When an As atom occupying a Te lattice site (6-fold site) in a sheet of Sc2Te3 (scandium(III) telluride) (x_As = 8.33%) is calculated with revTPSS (remark: doubtful: the moment doesn't fit the electron count, so bands are partly filled on this k-mesh), the M_tot per cell is 0.556 μ_B and the largest local spin magnetic moment μ_spin is 0.055 μ_B.